## VCrIr3Mn3 in P-6m2, +1% uniaxial strain along [11-20]
HSE06 results
remark: doubtful: the cell isn't fully relaxed
volume: 12 Å³/atom

## Pd2AgGa in I4/mmm, #139
HSE06 results
volume: 15 Å³/atom

## ZrAlSe in P4/nmm, #129
optB88-vdW results
volume: 20 Å³/atom

## AlB3N3P in R3m
HSE06 results
volume: 8 Å³/atom

## Cd2MnI2Cl4 in C2/m
LDA results
volume: 27 Å³/atom

## AgBiSF2 in Cmcm, #63
PBE0+SOC results
volume: 20 Å³/atom

## Pt3STe5 in R3, #146
SCAN+rVV10 results
volume: 23 Å³/atom

## Nb3TiRh2 in P4mm, #99
optB88-vdW results
volume: 17 Å³/atom

## V4Al3 in I4/mmm, #139
r2SCAN results
volume: 14 Å³/atom

## ZrWV4 in F-43m, #216
MACE-MPA-0 (machine-learned potential) results
volume: 15 Å³/atom

## CdHgZn2S4 in R3m
SevenNet-0 (machine-learned potential) results
volume: 23 Å³/atom

## InB2NSb2 in Cm
HSE03 results
volume: 18 Å³/atom